diamond(111), with one H on each top C atom, recoil ejection of C from the surface, single MD trajectory, 25.55 eV outward normal recoil of C (4 C-C surface bonds, depth 1.59 Å below the top atom), cell area 0.88 nm², 0 K | r²SCAN molecular dynamics | E_⊥(C) at t = 39.54 fs 1.08 eV | E_⊥(C) at t = 51.78 fs 1.10 eV | E_⊥(C) at t = 63.2 fs 1.02 eV